Simulation summary

Crystal	Space group	System	Theory	Calculated band gap [eV]
Mg3TeSe2	#71	biaxially strained by -2% in the (010) plane	WC	0.84